alpha-aluminium oxide in No. 167, iron substituting for aluminum, charge 0, spin 5/2, about C3 symmetry, nucleus: Al with 6 O at 1.85 to 1.98 Å, 3.47 Å from the atom with the most spin, mean of 3 alike by DD-PBE0 on HSE06 geometries (remark: the isotropic part lacks core polarization) → isotropic ²⁷Al hyperfine coupling a 0.87 MHz, axial ²⁷Al hyperfine coupling b (A∥ = a + 2b) 0.57 MHz
wurtzite aluminium nitride, aluminum vacancy neighboring a hydrogen interstitial defect, charge 0, spin 1, about Cs symmetry, nucleus: Al with 4 N at 1.84 to 1.92 Å, 4.55 Å from the atom with the most spin by r²SCAN on HSE06 geometries (remark: the isotropic part lacks core polarization) → isotropic ²⁷Al hyperfine coupling a -5.46 MHz, axial ²⁷Al hyperfine coupling b (A∥ = a + 2b) 0.54 MHz